DFT (PBEsol) gives Ta-site Si impurity at the screw dislocation (b = 1/2⟨111⟩) in tantalum in No. 229 (Burgers vector 1/2⟨111⟩, line along ⟨111⟩, one defect per 8.5 Å of line) a shortest bond length of Si at the dislocation core of 2.7 angstrom, a Löwdin atomic charge of Si at the dislocation core of -0.31 e, a distance of the lowest-energy site from the dislocation core centre of 3.1 angstrom and an excess Voronoi cell volume at its preferred segregation site in the solute-free core of 0.6 %.

LAK on r2SCAN geometries predicts that an O atom (bonded to 1 In, 1 Ga and 1 Zn; to 1 In, 1 Ga and 2 Zn without the defect; 3.17 Å from the defect) at an O vacancy holding one H (charge +1; as H on metal; the missing O was bonded to 3 In and 1 Zn; nearest metals Zn at 1.8 Å, In at 2.2 Å, In at 2.4 Å, In at 2.6 Å and In at 3.2 Å) in In-Ga-Zn oxide (amorphous, 2:1:2 metal atomic ratio) (remark: such values missed their lab check; a learned potential made the glass) has an electric quadrupole coupling constant C_Q of the O-17 nucleus of -3.43 MHz.

collision-limit rate theory on ωB97M-V//ωB97X-D3(BJ) predicts that the ligand-exchange pathway from Al(CH3)2Cl + Zn(C2H5)2 to Al(C2H5)(CH3)Cl + Zn(C2H5)(CH3) in the gas phase (remark: not checked against measurements; no saddle was found, and the real rate may be far lower) has a base-10 logarithm of an upper bound on the probability of reaction per collision (100 °C, high-pressure limit) of -0.1, a base-10 logarithm of an upper bound on the probability of reaction per collision (200 °C, high-pressure limit) of -0.1, a base-10 logarithm of an upper bound on the probability of reaction per collision (300 °C, high-pressure limit) of -0.1 and a base-10 logarithm of an upper bound on the probability of reaction per collision (400 °C, high-pressure limit) of -0.1.

ωB97X-D3(BJ) gives gaseous Ru(C6H6)(C4H6) (name: (benzene)(butadiene)ruthenium) an energy of zero-point vibrations of 5.254 eV.

r2SCAN+rVV10 predicts that atomic F adsorbed on bare tetragonal W2N(001), of the β-Mo2N type (coverage 0.68 per nm²) (remark: the clean slab may have lower forms; the surface is metastable, as it has a lower form; a bond of the surface opens) has a q_ads (Bader, net) of -0.70 e, an adsorbate-induced work-function shift, Δφ of 0.16 eV and an absolute value of the Hirshfeld magnetic moment on the adsorbate of 0.00 μB.

binary-encounter-Bethe (BEB) theory on Hartree-Fock orbitals with an ωB97M-V threshold gives gaseous MnMe(CO) (name: carbonyl(methyl)manganese) (remark: not checked against measurements; Hartree-Fock's electronic state may differ from DFT's; a structure keeps a stray imaginary mode) a Maxwellian electron-impact ionization rate coefficient at T_e = 2 eV of 4.7e-16 m³/s, a Maxwellian electron-impact ionization rate coefficient at T_e = 3 eV of 2.6e-15 m³/s, a Maxwellian electron-impact ionization rate coefficient at T_e = 5 eV of 1.4e-14 m³/s and a Maxwellian electron-impact ionization rate coefficient at T_e = 10 eV of 6.4e-14 m³/s.

ωB97M-V//ωB97X-D3(BJ) gives the gas-phase dissociative electron attachment e⁻ + GeCp(OH) → GeCp⁻ (rearranged) + OH (remark: not checked against measurements) a thermodynamic threshold energy at 0 K of 3.75 eV.

r2SCAN with semicore states gives an O atom (bonded to 1 In and 2 Zn at 1.94 to 2.05 Å) in non-crystalline In-Zn oxide of metal composition In:Zn = 2:1 (defect-free, quenched sample 2) (remark: such values missed their lab check; a learned potential made the glass) an electric quadrupole coupling constant C_Q of the O-17 nucleus of -4.95 MHz.

HSE06-D3(BJ)//r2SCAN+rVV10 gives the etch reaction ZnO(s) + 2 HCl(g) + en(g) → ZnCl2(en)(g) + H2O(g) (en = ethylenediamine) of ZnO bulk in P63mc (remark: only r2SCAN+rVV10 has a lab check's verdict) an overall reaction energy, normalised to the number of atoms removed of -1.71 eV.

ωB97X-D3(BJ) predicts that MoOCl4 + HI → MoOCl3I + HCl (gas-phase protonolysis) has a S(products) − S(reactants) at 298 K and 1 bar of 12.0 J/(mol K) and a zero-point energy difference (products minus reactants) of 1.6 kJ/mol.

a mean-field microkinetic model on r2SCAN+rVV10//rev-vdW-DF2 (worse than guessing on published processes) gives thermal ALD of IrSi on Si-terminated IrSi(011) (axes b < a < c) from IrCp(CO)2, then Si2H6 (doses: 10 Pa for 2 s then 100 Pa for 10 s, with 5 s purges) (remark: this model missed its lab check; growth from the precursor alone may be false; the precursor already loosens a ligand as it lands; the model has no sink for the precursor's carbon, so any that stays limits growth; no growth of IrSi, with solid SiC favoured; that may be false, as this functional puts deposition too far uphill; not yet steady) a net Ir growth per cycle at 100 °C of 0.00 atoms/nm², a net Si growth per cycle at 100 °C of 0.00 atoms/nm², a net Ir growth per cycle at 200 °C of 0.00 atoms/nm² and a net Si growth per cycle at 200 °C of 0.00 atoms/nm².

LAK + Boltzmann transport with a constant mean free path predicts that LaNiZn in No. 189 (r2SCAN structure) (remark: the same calculation in r2SCAN missed its lab check) has a weak-field ordinary Hall coefficient at 295 K with the magnetic field along the a axis of -1.56 ×10⁻¹⁰ m³/C, an ordinary weak-field Hall coefficient at 295 K with the field along the c axis (negative for electron-like carriers) of 1.90 ×10⁻¹⁰ m³/C and a low-field ordinary Hall constant at 295 K, averaged over field directions (positive if hole-like) of -0.411 ×10⁻¹⁰ m³/C.

HSE06 on r2SCAN geometries predicts that SiC (polytype 3C, space group F-43m, dopant B, Si-site dopant occupancy 3.7%, concentration 1.8×10²¹ cm⁻³) (periodic array of neutral dopants, at the undoped r2SCAN lattice, no spin-orbit coupling) (remark: not checked against measurements) has a band velocity at E_F normalised to the undoped value after correction for band folding by the dopant array of 1.02, an unfolded spectral weight at the Fermi wave vector k_F of 95 %, a site-projected band weight on B (Fermi surface) of 2.0 % and a replaced-atom character of the undoped band at the Fermi surface of 1.0 %.

r2SCAN+rVV10//rev-vdW-DF2 predicts that the surface step MoO2Cl2* + SiCl3* → MoO2Cl* + SiCl4* on the silicon-terminated (110) face of Mo3Si (remark: the same calculation in rev-vdW-DF2 missed its lab check) has an E_act vs. separately adsorbed reactants of 1.55 eV.

hybrid DFT (HSE06) gives an Al atom occupying a Sn lattice site neighboring the O vacancy (AlSn–VO) in rutile tin dioxide in No. 136 (charge +2, spin 1/2, about Cs symmetry, nucleus: O with 1 Al at 1.91 Å and 2 Sn at 2.12 to 2.13 Å, 2.63 Å from the atom with the most spin, mean of 2 alike) a ¹⁷O isotropic hyperfine coupling constant of -9.46 MHz, an axial component of the ¹⁷O hyperfine tensor, (A∥ − A_iso)/2 of -9.29 MHz, an e²qQ/h for ¹⁷O of 5.71 MHz, a η_EFG of 0.10, a net unpaired spin inside the atomic Voronoi polyhedron of 0.052 electrons and a s-orbital spin population in the atom's PAW sphere of 0.002 electrons.

HSE06-D3(BJ)//r2SCAN+rVV10 predicts that the reaction Sc(CH3)2* + F* → Sc vacancy + ScF(CH3)2(g) at a top Sc atom (originally bonded to 5 F) on fivefold site on the (100) surface of ScF3 (1.62 nm² cell) (remark: not checked against measurements; the vacancy's form may be peculiar to r2SCAN+rVV10) has an energy required for desorption of the etch product of 4.89 eV.

RPBE//rev-vdW-DF2 predicts that the reaction Co(CO)* → Co* + CO* on Si-terminated CoSi2(111) precovered with 8.1 O per nm² (1.12 nm² cell) (remark: this method puts whole depositions too far uphill; the surface itself rearranges; the layer rearranges into a lower form than its reference; an adsorbed state may be short-lived; the layer has a lower arrangement that the search missed; the search may have missed a lower arrangement of the layer; may include a further rebuilding of the surface) has a reaction energy E_rxn, non-interacting separate adsorbates of -0.32 eV.

ωB97X-D3(BJ) gives gaseous NbCl⁻ (sextet, anion of: niobium monochloride) (remark: a ground state's spin is unsure) an energy of zero-point vibrations of 0.017 eV and a harm. freq. of 276 cm⁻¹.

DD-PBE0 on HSE06 geometries predicts that an oxygen divacancy (VO–VO) in monoclinic hafnium oxide (charge -1, spin 1/2, on the O site with 4 Hf at a mean 2.20 Å and the O site with 4 Hf at a mean 2.20 Å, about Ci symmetry, nucleus: Hf with 6 O at 2.04 to 2.26 Å, 3.32 Å from the atom with the most spin, mean of 2 alike) (remark: hardly checked against measurements for such a metal; the orbital term is left out, and may be large; the isotropic part lacks core polarization) has a ¹⁷⁷Hf isotropic hyperfine parameter a_iso of -12.2 MHz and a dipolar ¹⁷⁷Hf hyperfine coupling constant T (A∥ = a_iso + 2T) of 2.95 MHz.

transition-state theory on HSE06-D3(BJ)//r2SCAN+rVV10 with a ωB97M-V cluster correction predicts that the etch step (*O)2SiF2 + HBr(g) → (*O)SiBrF2 + *OH (HBr breaking the Si-O back bond; once the site has reacted with 1 HF) on a-SiO2 with 4.1 surface OH sites per nm² (at the Si that starts bonded to F at 1.57, F at 1.58, O at 1.60 and O at 1.61 Å, whose 1.61 Å bond breaks, 1.45 nm² cell) (remark: r2SCAN+rVV10 missed its lab check on barriers; one patch of a glass that a learned potential made; one site of one small amorphous model; the surface is metastable, as it has a lower form) has a log10 of the forward rate per vacant site (s⁻¹) from the gas at a reactant partial pressure of 1 Torr and 25 °C of -15.7, a log10 of the forward rate per vacant site (s⁻¹) from the gas at a reactant partial pressure of 1 Torr and 250 °C of -8.1, a log10 of the forward rate per vacant site (s⁻¹) from the gas at a reactant partial pressure of 1 Torr and 600 °C of -4.0, a log base 10 of the per-second reaction rate constant of the adsorbed species at 25 °C of -12.9, a log base 10 of the per-second reaction rate constant of the adsorbed species at 250 °C of -2.3 and a log base 10 of the per-second reaction rate constant of the adsorbed species at 600 °C of 3.3.

DFT (r2SCAN) predicts that O-vacancy defect in amorphous InGaZnO4 (mean over O sites bonded to 2 In + 1 Zn) (remark: a learned potential made the glass; not checked against measurements) has a ΔE relative to the O-site average, q = +2 of 0.01 eV.

ωB97M-V without VV10//ωB97X-D3(BJ) gives gaseous BF3(OMe2) (name: (dimethyl ether)trifluoroboron) an electric dipole moment of 5.48 D.

RPBE//r2SCAN+rVV10 gives the reaction HfCl4 → HfCl3* + Cl* on clean Cu(110) surface (1.08 nm² cell) (remark: r2SCAN+rVV10 missed its lab check on barriers; the saddle may be that of another motion) a reaction barrier from the adsorbed state of 0.43 eV and a saddle-point energy relative to the isolated reactants of 0.38 eV.

harmonic transition-state theory on optB88-vdW//rev-vdW-DF2 predicts that the reaction CHNH* → HCN* + H* on Si-terminated tetragonal WSi2(112) (remark: the same calculation in rev-vdW-DF2 missed its lab check on barriers) has a log10 of the forward rate constant in s⁻¹ at 200 °C of 4.0, a log10 of the forward rate constant in s⁻¹ at 300 °C of 5.6 and a log10 of the forward rate constant in s⁻¹ at 400 °C of 6.7.